Q: What does PET-MAD-S 1.6 (machine-learned potential) give for rhombohedral SnTiMg2O6 (#146) (biaxial ε∥ = -1.2%, (10-10) plane)?
A: The strain energy is 2.893 meV atom⁻¹ and the mean in-plane stress σ∥ (positive = tensile) is -3.629 GPa.

Q: What does Stillinger-Weber (force field) give for monoclinic Cd5S3Se2 (#8) (biaxial ε∥ = +3%, (001) plane)?
A: The strain energy is 15.79 meV atom⁻¹ and the mean in-plane stress σ∥ (positive = tensile) is 3.177 GPa.

Task: estimate the PET-OMAD-S (machine-learned potential) result for tetragonal SnCoAg2 (#129) ([001], [110] shear strain component = +2.4%).
Answer: strain energy 1.080 meV atom⁻¹ and shear stress component 0.892 GPa

Task: estimate the PBE+D3(BJ) result for 2H-WSe2 (P63/mmc) (+1.6% biaxial strain in the (0001) plane).
Answer: strain energy 7.001 meV atom⁻¹ and mean in-plane stress σ∥ (positive = tensile) 3.508 GPa

Q: What does DFT-PBE give for stannite SnZnCu2Se4 (biaxial ε∥ = -1.2%, (001) plane)?
A: The strain energy is 1.500 meV atom⁻¹ and the mean in-plane stress σ∥ (positive = tensile) is -0.818 GPa.

Task: estimate the MACE-MPA-0 (machine-learned potential) result for Pt3PdSi2 (Amm2) (+2% biaxial strain in the (010) plane, other dimensions held).
Answer: strain energy 13.36 meV atom⁻¹ and mean in-plane stress σ∥ (positive = tensile) 6.810 GPa

Q: What does DFT (r2SCAN) give for wurtzite ZnTe (#186) (-2% strain applied along the [0001] axis)?
A: The strain energy is 3.750 meV atom⁻¹ and the uniaxial stress (+ tensile, − compressive) is -1.878 GPa.

Task: estimate the rVV10 result for hexagonal BN (#194) (+3.6% (0001) biaxial strain, out-of-plane dimension fixed).
Answer: strain energy 70.88 meV atom⁻¹ and mean in-plane stress σ∥ (positive = tensile) 31.69 GPa

Task: estimate the MACE-MPA-0 (machine-learned potential) result for tetragonal Ga2Co6Mn3Si (#139) (biaxial ε∥ = +0.5%, (001) plane).
Answer: strain energy 0.382 meV atom⁻¹ and mean in-plane stress σ∥ (positive = tensile) 1.056 GPa

Q: What does DFT-PBEsol give for a two-dimensional crystal of PbI2 (strained +1% along both in-plane axes)?
A: The strain energy is 0.664 meV atom⁻¹ and the mean normal membrane stress (tension positive) is 0.181 N/m.

Q: What does MACE-MPA-0 (machine-learned potential) give for orthorhombic BaSi6N8 (#44) ([001], [010] shear strain component = +1.8%)?
A: The strain energy is 0.920 meV atom⁻¹ and the shear stress component is 1.333 GPa.

Q: What does DFT-PBEsol give for rock-salt PbSe (Fm-3m) (-1% biaxial strain in the (001) plane)?
A: The strain energy is 2.674 meV atom⁻¹ and the mean in-plane stress σ∥ (positive = tensile) is -1.553 GPa.